Simulation summary

## tetragonal Cs2SeF2Cl4 (I4/mmm), +0.75% uniaxial deformation along [110]
DFT-LDA results
average volume per atom: 24.1 Å³/atom

## tetragonal CsCd2GaSe4 (cesium cadmium gallium selenide) (I-42m)
PET-OMAD-S (machine-learned potential) results
average volume per atom: 28.9 Å³/atom